Task: estimate the hybrid DFT (HSE06) result for W3Si2 (P4/mbm).
Answer: density of states within about 0.2 eV of the Fermi level 0.430 states/eV per atom, shear modulus (Hill average) 101.9 GPa, Young's modulus (Hill average) 272.5 GPa, elastic constant C11 373.1 GPa, elastic constant C12 257.5 GPa and elastic constant C13 218.2 GPa

Q: What does hybrid DFT (HSE06) give for Ag7Zr6F31 (R-3) (-1% uniaxial strain along [11-20])?
A: The calculated smallest direct gap is 4.900 eV, the energy relative to the unstrained cell is 0.328 meV/atom and the uniaxial stress, positive in tension is -0.835 GPa.

Task: estimate the r²SCAN+D3(BJ) result for t-Se.
Answer: mean electron mass 0.22 m_e

Task: estimate the DFT-PBEsol result for cubic Pt6GaSn (Fm-3m, no. 225) (pressurized to 3 GPa).
Answer: volume 15.2 Å³/atom

Q: What does DFT-PBEsol give for tetragonal Hf4ZrN4 (I4/m, no. 87)?
A: The energy of formation is -1.73 eV/atom.

Task: estimate the GW (G0W0 from r²SCAN) result for monoclinic ZnSn2O5 (C2/c, no. 15) (in the ZnGe2O5 lattice).
Answer: calculated smallest direct gap 3.726 eV

Task: estimate the hybrid DFT (HSE06) result for monoclinic Hg2GaAlCl4 (Cm, no. 8) (remark: doubtful: it includes the strain energy of another functional's geometry).
Answer: energy of formation -0.99 eV/atom

Q: What does hybrid DFT (HSE06) give for Ag4C4N4Te3S (Pm) (+1.5% biaxial strain in the (001) plane)?
A: The calculated band gap is 2.64 eV.

Task: estimate the r²SCAN+rVV10 result for rhombohedral MgB2GeO6 (R-3, no. 148) (remark: doubtful: it includes the strain energy of another functional's geometry).
Answer: energy of formation -2.58 eV/atom

Q: What does DFT (LDA) give for C4H6Cl10Si4 (P-1) (at 4 GPa)?
A: The calculated band gap is 4.73 eV.

Q: What does SG4 give for trigonal Ta3Zr2CN4 (P3m1, no. 156)?
A: The density of states within about 0.2 eV of the Fermi level is 0.515 states/eV per atom.

Q: What does DFT (r2SCAN) give for monoclinic Zr3Nb5Si8 (Pm, no. 6)?
A: The mean distance from the Nb site to its 7 nearest neighbours is 2.679 Å.

Task: estimate the PBEsol+SOC result for orthorhombic Fe10Ga5Sn (Immm, no. 71).
Answer: calculated band gap 0.00 eV

Q: What does DFT (r2SCAN) give for orthorhombic MgZnLa2In2 (Immm, no. 71)?
A: The energy of formation is -0.43 eV/atom.

Task: estimate the MACE-MPA-0 (machine-learned potential) result for trigonal Mn2Pd3Ge (P-3m1, no. 164) (pressurized to 6 GPa).
Answer: volume 14.6 Å³/atom

Task: estimate the TM result for cubic FrKAlAgCl6 (F-43m, no. 216).
Answer: energy of formation -1.62 eV/atom